Calculated properties

At the r²SCAN level, an O atom (neighbours Ga at 1.86 Å (which has 4 O), Ga at 1.97 Å (5 O), In at 2.11 Å (6 O); 2.4 Å from the defect) at an O vacancy (charge 0; the missing O was bonded to 2 Ga and 1 Zn; nearest metals Zn at 1.5 Å, Ga at 1.6 Å, Ga at 2.3 Å, Ga at 2.5 Å and Ga at 3.4 Å) in a-InGaZnO (In:Ga:Zn = 2:1:1) (remark: not checked against measurements; a learned potential made the glass; with the core hole its sign may differ) shows an initial-state ΔBE(O 1s) vs. the O mean in the defect-free film of 0.08 eV and an initial-state O 1s core-level shift (CLS) from the same atom's binding energy in the pristine structure of 0.35 eV. At the r²SCAN level, an O atom (bonded to 1 In, 1 Ga and 1 Zn; 3.90 Å from the defect) at interstitial H (charge +1; as a hydroxyl; nearest metals Ga at 2.3 Å, In at 2.7 Å, In at 2.8 Å, Ga at 2.8 Å and In at 3.0 Å) in amorphous InGaZnO4 (remark: not checked against measurements; a learned potential made the glass; without the cell's charged background, about 0.2 eV higher per unit of positive charge; with the core hole its sign may differ) shows an initial-state ΔBE(O 1s) vs. the O mean in the defect-free film of 0.16 eV and an initial-state O 1s core-level shift (CLS) from the same atom's binding energy in the pristine structure of 0.16 eV. According to r²SCAN, an O atom (bonded to 2 In and 1 Ga; 2.74 Å from the defect) at an O vacancy holding one H (charge -1; as H on metal; the missing O was bonded to 1 In, 1 Ga and 2 Zn; nearest metals In at 1.4 Å, In at 2.1 Å, In at 2.1 Å, Zn at 3.0 Å and Ga at 3.4 Å) in a-InGaZnO (In:Ga:Zn = 4:2:3) (remark: not checked against measurements; a learned potential made the glass; metals trap two of the electrons, and in HSE06 such forms are almost never as stable as charge +1; without the cell's charged background, about 0.2 eV higher per unit of positive charge; with the core hole its sign may differ) has an initial-state ΔBE(O 1s) vs. the O mean in the defect-free film of -0.18 eV and an initial-state O 1s core-level shift (CLS) from the same atom's binding energy in the pristine structure of -0.17 eV. According to r²SCAN, an O atom (bonded to 2 Ga and 1 Zn; to 1 Ga and 2 Zn without the defect; 2.66 Å from the defect) at an O vacancy holding one H (charge -1; as H on metal; the missing O was bonded to 2 In and 2 Zn; nearest metals In at 1.7 Å, Zn at 1.9 Å, Zn at 2.0 Å, Zn at 2.6 Å and Zn at 3.3 Å) in a-InGaZnO (In:Ga:Zn = 1:1:2) (remark: not checked against measurements; a learned potential made the glass; it may ionize in a larger cell; metals trap two of the electrons, and in HSE06 such forms are almost never as stable as charge +1; includes a lasting rearrangement of the glass; without the cell's charged background, about 0.2 eV higher per unit of positive charge; with the core hole its sign may differ) has an initial-state ΔBE(O 1s) vs. the O mean in the defect-free film of -0.45 eV and an initial-state O 1s core-level shift (CLS) from the same atom's binding energy in the pristine structure of 0.13 eV. According to r²SCAN, an O atom (bonded to 1 In and 3 Zn; 3.86 Å from the defect) at interstitial H (charge +1; as a hydroxyl; nearest metals Zn at 2.4 Å, In at 2.5 Å, In at 2.7 Å, Ga at 3.0 Å and In at 3.0 Å) in amorphous In-Ga-Zn oxide (In:Ga:Zn = 3:1:2) (remark: not checked against measurements; a learned potential made the glass; without the cell's charged background, about 0.2 eV higher per unit of positive charge; with the core hole its sign may differ) has an initial-state ΔBE(O 1s) vs. the O mean in the defect-free film of 0.21 eV and an initial-state O 1s core-level shift (CLS) from the same atom's binding energy in the pristine structure of 0.06 eV. According to r²SCAN, an O atom (bonded to 4 In; 3.39 Å from the defect) at an O vacancy (charge 0; the missing O was bonded to 3 In and 1 Ga; nearest metals In at 1.9 Å, In at 2.2 Å, In at 2.5 Å, Ga at 3.1 Å and Ga at 3.5 Å) in In-Ga-O in the amorphous phase (In:Ga at. ratio 3:1) (remark: not checked against measurements; a learned potential made the glass; it may ionize in a larger cell; includes a lasting rearrangement of the glass; with the core hole its sign may differ) has an initial-state ΔBE(O 1s) vs. the O mean in the defect-free film of -0.28 eV and an initial-state O 1s core-level shift (CLS) from the same atom's binding energy in the pristine structure of -0.08 eV. According to r²SCAN, an O atom (bonded to 1 In and 3 Zn; 2.93 Å from the defect) at an O vacancy holding one H (charge +1; as H on metal; the missing O was bonded to 1 In and 3 Zn; nearest metals Zn at 1.9 Å, In at 1.9 Å, Zn at 2.1 Å, Zn at 2.6 Å and Zn at 3.3 Å) in In-Zn-O in the amorphous phase (In:Zn at. ratio 1:1) (remark: not checked against measurements; a learned potential made the glass; without the cell's charged background, about 0.2 eV higher per unit of positive charge; with the core hole its sign may differ) has an initial-state ΔBE(O 1s) vs. the O mean in the defect-free film of -0.06 eV and an initial-state O 1s core-level shift (CLS) from the same atom's binding energy in the pristine structure of -0.12 eV. According to r²SCAN, an O atom (bonded to 2 In, 1 Ga and 1 Zn; to 1 In, 1 Ga and 1 Zn without the defect; 3.07 Å from the defect) at interstitial H (charge -1; as a hydroxyl; nearest metals Zn at 2.6 Å, Ga at 2.6 Å, In at 2.8 Å, Ga at 2.9 Å and Zn at 3.3 Å) in amorphous In-Ga-Zn oxide (In:Ga:Zn = 3:2:1) (remark: not checked against measurements; a learned potential made the glass; metals trap two of the electrons, and in HSE06 such forms are almost never as stable as charge +1; includes a lasting rearrangement of the glass; without the cell's charged background, about 0.2 eV higher per unit of positive charge; with the core hole its sign may differ) has an initial-state ΔBE(O 1s) vs. the O mean in the defect-free film of -0.06 eV and an initial-state O 1s core-level shift (CLS) from the same atom's binding energy in the pristine structure of 0.06 eV. At the r²SCAN level, an O atom (bonded to 3 In and 1 Ga; 2.68 Å from the defect) at interstitial H (charge +1; as a hydroxyl; nearest metals In at 2.6 Å, Zn at 2.7 Å, In at 2.7 Å, Ga at 2.7 Å and In at 2.8 Å) in a-InGaZnO (In:Ga:Zn = 3:1:1) (remark: not checked against measurements; a learned potential made the glass; without the cell's charged background, about 0.2 eV higher per unit of positive charge; with the core hole its sign may differ) shows an initial-state ΔBE(O 1s) vs. the O mean in the defect-free film of 0.94 eV and an initial-state O 1s core-level shift (CLS) from the same atom's binding energy in the pristine structure of 0.07 eV. According to r²SCAN, an O atom (bonded to 1 Ga and 3 Zn; 2.65 Å from the defect) at interstitial H (charge -1; as H on metal; nearest metals Zn at 1.7 Å, Zn at 1.7 Å, Ga at 2.6 Å, Zn at 2.7 Å and Ga at 3.0 Å) in a-InGaZnO (In:Ga:Zn = 1:3:6) (remark: not checked against measurements; a learned potential made the glass; usually not the lowest form at this charge; without the cell's charged background, about 0.2 eV higher per unit of positive charge; with the core hole its sign may differ) has an initial-state ΔBE(O 1s) vs. the O mean in the defect-free film of -0.15 eV and an initial-state O 1s core-level shift (CLS) from the same atom's binding energy in the pristine structure of -0.14 eV. According to r²SCAN, an O atom (bonded to 1 Ga and 3 Zn; 3.75 Å from the defect) at interstitial H (charge -1; as H on metal; nearest metals Zn at 1.7 Å, Zn at 1.8 Å, Zn at 1.9 Å, Ga at 3.1 Å and Ga at 3.5 Å) in Ga-Zn-O in the amorphous phase (Ga:Zn at. ratio 2:1) (remark: not checked against measurements; a learned potential made the glass; usually not the lowest form at this charge; includes a lasting rearrangement of the glass; without the cell's charged background, about 0.2 eV higher per unit of positive charge; with the core hole its sign may differ) has an initial-state ΔBE(O 1s) vs. the O mean in the defect-free film of -0.58 eV and an initial-state O 1s core-level shift (CLS) from the same atom's binding energy in the pristine structure of 0.04 eV. At the r²SCAN level, an O atom (bonded to 2 In and 1 Ga; 1.81 Å from the defect) at interstitial H (charge -1; as a hydroxyl; nearest metals Zn at 2.3 Å, Ga at 2.5 Å, In at 2.5 Å, Zn at 2.7 Å and Ga at 2.8 Å) in a-InGaZnO (In:Ga:Zn = 4:1:1) (remark: not checked against measurements; a learned potential made the glass; it may ionize in a larger cell; metals trap two of the electrons, and in HSE06 such forms are almost never as stable as charge +1; without the cell's charged background, about 0.2 eV higher per unit of positive charge; with the core hole its sign may differ) shows an initial-state ΔBE(O 1s) vs. the O mean in the defect-free film of 0.25 eV and an initial-state O 1s core-level shift (CLS) from the same atom's binding energy in the pristine structure of 0.29 eV. According to r²SCAN, an O atom (bonded to 3 In and 1 Ga; 2.89 Å from the defect) at an O vacancy holding one H (charge +1; as H on metal; the missing O was bonded to 4 In; nearest metals In at 2.2 Å, In at 2.3 Å, In at 2.4 Å, In at 2.5 Å and In at 3.7 Å) in amorphous In-Ga oxide (In:Ga = 1:1) (remark: not checked against measurements; a learned potential made the glass; without the cell's charged background, about 0.2 eV higher per unit of positive charge; with the core hole its sign may differ) has an initial-state ΔBE(O 1s) vs. the O mean in the defect-free film of -0.12 eV and an initial-state O 1s core-level shift (CLS) from the same atom's binding energy in the pristine structure of 0.04 eV. At the r²SCAN level, an O atom (bonded to 3 Ga; 3.02 Å from the defect) at an O vacancy holding one H (charge -1; as H on metal; the missing O was bonded to 3 Ga; nearest metals Ga at 1.6 Å, Ga at 1.6 Å, Ga at 2.1 Å, Ga at 3.3 Å and Ga at 3.4 Å) in amorphous Ga2O3 (remark: not checked against measurements; a learned potential made the glass; metals trap two of the electrons, and in HSE06 such forms are almost never as stable as charge +1; without the cell's charged background, about 0.2 eV higher per unit of positive charge; with the core hole its sign may differ) shows an initial-state ΔBE(O 1s) vs. the O mean in the defect-free film of 0.34 eV and an initial-state O 1s core-level shift (CLS) from the same atom's binding energy in the pristine structure of -0.10 eV. According to r²SCAN, an O atom (bonded to 2 In, 1 Ga and 1 Zn; 3.91 Å from the defect) at an O vacancy holding one H (charge -1; as H on metal; the missing O was bonded to 1 In, 1 Ga and 2 Zn; nearest metals In at 1.9 Å, Ga at 1.9 Å, Zn at 2.4 Å, Zn at 2.4 Å and Zn at 3.4 Å) in amorphous In-Ga-Zn oxide (In:Ga:Zn = 2:1:3) (remark: not checked against measurements; a learned potential made the glass; it may ionize in a larger cell; metals trap two of the electrons, and in HSE06 such forms are almost never as stable as charge +1; without the cell's charged background, about 0.2 eV higher per unit of positive charge; with the core hole its sign may differ) has an initial-state ΔBE(O 1s) vs. the O mean in the defect-free film of 0.35 eV and an initial-state O 1s core-level shift (CLS) from the same atom's binding energy in the pristine structure of -0.42 eV. At the r²SCAN level, an O atom (bonded to 3 In and 1 Zn; 2.67 Å from the defect) at an O vacancy holding one H (charge +1; as H on metal; the missing O was bonded to 3 In and 1 Ga; nearest metals Ga at 1.9 Å, In at 2.2 Å, In at 2.4 Å, In at 2.5 Å and Ga at 3.4 Å) in amorphous In-Ga-Zn oxide (In:Ga:Zn = 2:1:2) (remark: not checked against measurements; a learned potential made the glass; without the cell's charged background, about 0.2 eV higher per unit of positive charge; with the core hole its sign may differ) shows an initial-state ΔBE(O 1s) vs. the O mean in the defect-free film of 0.29 eV and an initial-state O 1s core-level shift (CLS) from the same atom's binding energy in the pristine structure of 0.37 eV.